Simulation summary

- CuAlO2 [I-42d]: PBE+D3(BJ) (remark: doubtful) density of electronic states g(E) within roughly 0.2 eV on either side of the Fermi level 0.096 states/eV per atom